First-principles data

triclinic calcium chromium nitride (Ca2CrN3) (P-1) by r2SCAN meta-GGA -> elastic constant (C45) -2.5 GPa, elastic constant (C46) -2.4 GPa, elastic constant (C56) -8.7 GPa
Tl5I5Br (C2/m) by r²SCAN+rVV10 -> nearest neighbours (Tl–I) 3.27 Å, nearest neighbours (Tl–Br) 3.28 Å